Compound  Symmetry  System  Method  Result  experiment
NaNbO3  R3c  Li substituting for Na, 1 in 8  DFT-PBEsol  calculated largest energy gap near the Fermi level 2.683 eV; calculated ε(lowest unoccupied) − ε(highest occupied) 2.683 eV  undoped NaNbO3 (Pbcm): band gap = 3.48 eV
C2GaV(11-20) slab  #186  4.9 Å film  WC  VBM depth below vacuum 4.30 eV  -
S5SeW3  #8  -  r2SCAN+D3(BJ)  harmonic average of the effective mass of holes over crystal directions 0.673 m₀  -
ZrSn3C4  P-43m  -  PET-OMAD-S (machine-learned potential)  ΔE_f 0.58 eV per atom  -